[r2SCAN+rVV10] Ca2IClF2 (space group #99): nearest neighbours (Ca–F) = 2.30 Å, nearest neighbours (Ca–Cl) = 2.95 Å, nearest neighbours (Ca–I) = 3.25 Å
[r2SCAN meta-GGA] Ca2Pt3CuAs4 (space group #115): mean Bader basin volume (Ca) = 13.9 Å³, mean Bader basin volume (Pt) = 23.3 Å³, mean Bader basin volume (Cu) = 14.4 Å³, mean Bader basin volume (As) = 19.3 Å³